[optB88-vdW//rev-vdW-DF2] CH3N(CH2)CHCHN(CH3)CH3_ad → CH3N(CH2)CHCHN(CH2)CH3_ad + H_ad on δ-Ni2Si (100) (Ni-terminated, axes b < a < c) (remark: the same calculation in rev-vdW-DF2 missed its lab check): activation barrier from the adsorbed reactant = 0.71 eV